Simulation summary

1. ZrMo2 Laves phase, DFT-r2SCAN optimised crystal structure: r2SCAN + spin-orbit coupling product ρλ of resistivity and mean free path (constant mean free path) 12.0 ×10⁻¹⁶ Ω m²
2. LuRh3B2 (P6/mmm, hexagonal): RPBE (remark: not checked against measurements) product ρλ of resistivity and mean free path (constant mean free path, along a) 33.1 ×10⁻¹⁶ Ω m², product ρλ of resistivity and mean free path (constant mean free path, along c) 5.82 ×10⁻¹⁶ Ω m², product ρλ of resistivity and mean free path (constant mean free path, averaged over directions) 12.9 ×10⁻¹⁶ Ω m²
3. Pd5HgSe (P4/mmm, tetragonal), DFT-r2SCAN optimised crystal structure: HSE06 hybrid DFT product ρλ of resistivity and mean free path (constant mean free path, along a) 28.5 ×10⁻¹⁶ Ω m², product ρλ of resistivity and mean free path (constant mean free path, along c) 30.7 ×10⁻¹⁶ Ω m², product ρλ of resistivity and mean free path (constant mean free path, from the conductivity's mean over directions) 29.2 ×10⁻¹⁶ Ω m²
4. Ni13In9 (C2/m, monoclinic), structure optimized with r2SCAN, axes chosen so that a > c > b: DFT (PBEsol) product ρλ of resistivity and mean free path (constant mean free path, from the conductivity's mean over directions) 16.6 ×10⁻¹⁶ Ω m²
5. ZrNiGa (P-62m, hexagonal): LAK (remark: not checked against measurements; the lattice has imaginary phonons at 295 K in one or more functionals) product ρλ of resistivity and mean free path (constant mean free path, along a) 316 ×10⁻¹⁶ Ω m², product ρλ of resistivity and mean free path (constant mean free path, along c) 8.97 ×10⁻¹⁶ Ω m², product ρλ of resistivity and mean free path (constant mean free path, averaged over directions) 25.5 ×10⁻¹⁶ Ω m²
6. YB6 (yttrium hexaboride) (Pm-3m, cubic), DFT-r2SCAN optimised crystal structure: HSE06 hybrid DFT product ρλ of resistivity and mean free path (constant mean free path) 15.8 ×10⁻¹⁶ Ω m²
7. Ca7Ni4Sn13 (P4/m, tetragonal), DFT-r2SCAN optimised crystal structure: DFT (PBEsol) product ρλ of resistivity and mean free path (constant mean free path, along a) 37.6 ×10⁻¹⁶ Ω m², product ρλ of resistivity and mean free path (constant mean free path, along c) 16.5 ×10⁻¹⁶ Ω m², product ρλ of resistivity and mean free path (constant mean free path, from the conductivity's mean over directions) 26.4 ×10⁻¹⁶ Ω m²
8. Zr2Si (dizirconium silicide) (I4/mcm, tetragonal): HSE06 hybrid DFT (remark: not checked against measurements) product ρλ of resistivity and mean free path (constant mean free path, along a) 31.5 ×10⁻¹⁶ Ω m², product ρλ of resistivity and mean free path (constant mean free path, along c) 11.8 ×10⁻¹⁶ Ω m², product ρλ of resistivity and mean free path (constant mean free path, averaged over directions) 20.3 ×10⁻¹⁶ Ω m²
9. La3Ga (Pm-3m, cubic), DFT-r2SCAN optimised crystal structure: r2SCAN meta-GGA (remark: the lattice has imaginary phonons at 295 K in one or more functionals) product ρλ of resistivity and mean free path (constant mean free path) 11.0 ×10⁻¹⁶ Ω m²
10. Ti2Cu (I4/mmm, tetragonal), DFT-r2SCAN optimised crystal structure: HSE06 hybrid DFT product ρλ of resistivity and mean free path (constant mean free path, along a) 15.4 ×10⁻¹⁶ Ω m², product ρλ of resistivity and mean free path (constant mean free path, along c) 28.4 ×10⁻¹⁶ Ω m², product ρλ of resistivity and mean free path (constant mean free path, from the conductivity's mean over directions) 18.2 ×10⁻¹⁶ Ω m²
11. ZrIrSi (Pnma, orthorhombic), geometry optimized at the r²SCAN level, axis convention b < a < c: r2SCAN meta-GGA product ρλ of resistivity and mean free path (constant mean free path, along a) 25.8 ×10⁻¹⁶ Ω m², product ρλ of resistivity and mean free path (constant mean free path, along b) 17.1 ×10⁻¹⁶ Ω m², product ρλ of resistivity and mean free path (constant mean free path, along c) 15.1 ×10⁻¹⁶ Ω m², product ρλ of resistivity and mean free path (constant mean free path, from the conductivity's mean over directions) 18.4 ×10⁻¹⁶ Ω m²
12. YPtGe (Pnma, orthorhombic), geometry optimized at the r²SCAN level, axis convention b < a < c: LAK product ρλ of resistivity and mean free path (constant mean free path, along a) 21.1 ×10⁻¹⁶ Ω m², product ρλ of resistivity and mean free path (constant mean free path, along b) 12.0 ×10⁻¹⁶ Ω m², product ρλ of resistivity and mean free path (constant mean free path, along c) 24.8 ×10⁻¹⁶ Ω m², product ρλ of resistivity and mean free path (constant mean free path, from the conductivity's mean over directions) 17.5 ×10⁻¹⁶ Ω m²
13. tetragonal tungsten silicide: r2SCAN + spin-orbit coupling (remark: not checked against measurements) product ρλ of resistivity and mean free path (constant mean free path, along a) 57.6 ×10⁻¹⁶ Ω m², product ρλ of resistivity and mean free path (constant mean free path, along c) 45.6 ×10⁻¹⁶ Ω m², product ρλ of resistivity and mean free path (constant mean free path, averaged over directions) 52.9 ×10⁻¹⁶ Ω m²
14. NaZnSb (sodium zinc antimonide) (P4/nmm, tetragonal), DFT-r2SCAN optimised crystal structure: DFT (PBEsol) (remark: it has a gap, or nearly one, in some functional, so may be no metal) product ρλ of resistivity and mean free path (constant mean free path, along a) 61.7 ×10⁻¹⁶ Ω m², product ρλ of resistivity and mean free path (constant mean free path, along c) 381 ×10⁻¹⁶ Ω m², product ρλ of resistivity and mean free path (constant mean free path, from the conductivity's mean over directions) 85.7 ×10⁻¹⁶ Ω m²
15. MoPt2 (Immm, orthorhombic), crystal structure from r²SCAN, cell edges a, b, c in order of increasing length: LAK (remark: the lattice has imaginary phonons at 295 K in one or more functionals) product ρλ of resistivity and mean free path (constant mean free path, along a) 5.06 ×10⁻¹⁶ Ω m², product ρλ of resistivity and mean free path (constant mean free path, along b) 11.0 ×10⁻¹⁶ Ω m², product ρλ of resistivity and mean free path (constant mean free path, along c) 15.2 ×10⁻¹⁶ Ω m², product ρλ of resistivity and mean free path (constant mean free path, from the conductivity's mean over directions) 8.45 ×10⁻¹⁶ Ω m²
16. Zr2TlC (zirconium thallium carbide) (P63/mmc, hexagonal), DFT-r2SCAN optimised crystal structure: r2SCAN + spin-orbit coupling product ρλ of resistivity and mean free path (constant mean free path, along a) 16.0 ×10⁻¹⁶ Ω m², product ρλ of resistivity and mean free path (constant mean free path, along c) 84.5 ×10⁻¹⁶ Ω m², product ρλ of resistivity and mean free path (constant mean free path, from the conductivity's mean over directions) 21.9 ×10⁻¹⁶ Ω m²
17. Li3In2 (R-3m), r2SCAN structure: HSE06 hybrid DFT product ρλ of resistivity and mean free path (constant mean free path, along a) 15.5 ×10⁻¹⁶ Ω m², product ρλ of resistivity and mean free path (constant mean free path, along c) 21.9 ×10⁻¹⁶ Ω m², product ρλ of resistivity and mean free path (constant mean free path, from the conductivity's mean over directions) 17.2 ×10⁻¹⁶ Ω m²
18. Ag3Sb (Pmmn, orthorhombic), crystal structure from r2SCAN, cell edges a, c, b in order of increasing length: DFT (PBEsol) product ρλ of resistivity and mean free path (constant mean free path, along a) 20.0 ×10⁻¹⁶ Ω m², product ρλ of resistivity and mean free path (constant mean free path, along b) 21.1 ×10⁻¹⁶ Ω m², product ρλ of resistivity and mean free path (constant mean free path, along c) 27.6 ×10⁻¹⁶ Ω m², product ρλ of resistivity and mean free path (constant mean free path, from the conductivity's mean over directions) 22.5 ×10⁻¹⁶ Ω m²
19. LaAuIn (P-62m), r2SCAN structure: LAK product ρλ of resistivity and mean free path (constant mean free path, along a) 44.6 ×10⁻¹⁶ Ω m², product ρλ of resistivity and mean free path (constant mean free path, along c) 16.2 ×10⁻¹⁶ Ω m², product ρλ of resistivity and mean free path (constant mean free path, from the conductivity's mean over directions) 28.2 ×10⁻¹⁶ Ω m²
20. Y5Al3C4 (P4/mbm, tetragonal), DFT-r2SCAN optimised crystal structure: r2SCAN + spin-orbit coupling product ρλ of resistivity and mean free path (constant mean free path, along a) 38.9 ×10⁻¹⁶ Ω m², product ρλ of resistivity and mean free path (constant mean free path, along c) 23.8 ×10⁻¹⁶ Ω m², product ρλ of resistivity and mean free path (constant mean free path, from the conductivity's mean over directions) 32.1 ×10⁻¹⁶ Ω m²
21. fluorite-type lutetium dihydride (Fm-3m, cubic), DFT-r2SCAN optimised crystal structure: DFT (PBEsol) product ρλ of resistivity and mean free path (constant mean free path) 13.9 ×10⁻¹⁶ Ω m²
22. NiAs-type rhodium monotelluride: LAK (remark: not checked against measurements) product ρλ of resistivity and mean free path (constant mean free path, along a) 12.9 ×10⁻¹⁶ Ω m², product ρλ of resistivity and mean free path (constant mean free path, along c) 7.77 ×10⁻¹⁶ Ω m², product ρλ of resistivity and mean free path (constant mean free path, averaged over directions) 10.6 ×10⁻¹⁶ Ω m²
23. cubic Laves phase LaPt2, DFT-r2SCAN optimised crystal structure: r2SCAN + spin-orbit coupling product ρλ of resistivity and mean free path (constant mean free path) 27.2 ×10⁻¹⁶ Ω m²
24. Li2PdAl (F-43m): r2SCAN + spin-orbit coupling (remark: not checked against measurements) product ρλ of resistivity and mean free path (constant mean free path) 8.29 ×10⁻¹⁶ Ω m²